Computed values

DFT (r2SCAN) predicts that F on the C site in C2GaGeHf4 (space group P-6m2) (substitution level 1/8) has a substitution energy of 0.0 eV.
DFT (PBEsol) predicts that O on the C site in CHfNTa (space group P3m1) (substitution level 1/9) has a substitution energy of -2.6 eV.
DFT (LDA) predicts that Se on the P site in OP3S4Sc8 (space group R-3m) (substitution level 1/6) (remark: doubtful: it includes the strain energy of another functional's geometry) has a substitution energy of 0.0 eV.
hybrid DFT (HSE06) predicts that Ca on the Cd site in rock-salt cadmium sulfide (space group Fm-3m) (substitution level 1/16) (remark: doubtful: it includes the strain energy of another functional's geometry) has a substitution energy of -3.3 eV.
DFT (PBEsol) gives Mg on the In site in Au4InSn3Sr2 (space group P-4m2) (substitution level 1/4) a substitution energy of -0.4 eV.
vdW-DF-C09 gives As on the Te site (site 1 of 4) in ordered Cd0.625Hg0.375Se0.5Te0.5 (space group Pm) (substitution level 1/8) (remark: doubtful: it includes the strain energy of another functional's geometry) a substitution energy of 1.2 eV.
DFT (r2SCAN) predicts that Sb on the Te site (site 2 of 2) in In3LaTe6Y2 (space group C2/m) (substitution level 1/18) has a substitution energy of 1.3 eV.
r²SCAN+SOC gives Bi substituting for Ta in rock-salt TaC (space group Fm-3m) (1 in 27) a substitution energy of 7.9 eV.
DFT (r2SCAN) predicts that Sb on the Mo site (site 1 of 2) in Mo2S8SnV (space group P3m1) (substitution level 1/6) (remark: doubtful: it includes the strain energy of another functional's geometry) has a substitution energy of 4.4 eV.
MACE-MPA-0 (machine-learned potential) predicts that Ti on the Zr site in reidite (zirconium silicate) (space group I41/a) (substitution level 1/4) has a substitution energy of 2.3 eV.
DFT (LDA) predicts that Ge on the Cu site in chalcopyrite BCuSe2 (substitution level 1/10) (remark: doubtful: it includes the strain energy of another functional's geometry) has a substitution energy of 3.1 eV.
PET-OMat-S (machine-learned potential) predicts that Sr on the Eu site in EuI4La (space group C2/c) (substitution level 1/4) has a substitution energy of -0.2 eV.
DFT (PBEsol) predicts that Li on the Fe site in α-iron disilicide (substitution level 1/8) has a substitution energy of 1.6 eV.
vdW-DF-cx predicts that Mo on the Ti site in ilmenite-type zinc metatitanate (space group R-3) (substitution level 1/8) (remark: doubtful: it includes the strain energy of another functional's geometry) has a substitution energy of 5.0 eV.
optPBE-vdW predicts that Na on the Co site in B2 CoGa (substitution level 1/16) (remark: doubtful: it includes the strain energy of another functional's geometry) has a substitution energy of 1.9 eV.
r²SCAN+rVV10 gives Se substituting for As in InGaPAs (space group P2221) (1 in 8) a substitution energy of 0.4 eV.
r²SCAN+D3(BJ)-ATM predicts that Ga on the Zn site in HfO4Zn2 (space group C2/m) (substitution level 1/10) has a substitution energy of 1.2 eV.
DFT (PBEsol) gives P substituting for As in UCu2As2 (space group P-3m1) (1 in 18) a substitution energy of -0.5 eV.
rVV10 predicts that S on the Se site (next to 1 Mo and 2 Ti) in Mo3Se3Te5Ti (space group P1) (substitution level 1/6) (remark: doubtful: it relaxed to a cell whose proportions differ from the given one's by over 8%) has a substitution energy of -0.6 eV.
DFT (r2SCAN) gives Br substituting for F (site 1 of 4) in MgAu2F8 (space group P21/c) (1 in 32) a substitution energy of 2.1 eV.
PET-OMat-S (machine-learned potential) predicts that Bi on the S site (site 2 of 3) in NaP2S6Sc (space group Fdd2) (substitution level 1/24) has a substitution energy of 2.6 eV.
DFT (PBEsol) predicts that Au substituting for W in WGe2 (space group I4/mmm) (1 in 9) has a substitution energy of 2.1 eV.
DFT (PBEsol) gives Ba on the Ca site in CaY3 (space group P63/mmc) (substitution level 1/6) a substitution energy of 0.3 eV.
MACE-MPA-0 (machine-learned potential) predicts that vanadium on the Ti site in Co6NbTi (space group Fm-3m) (substitution level 1/4) has a substitution energy of 0.4 eV.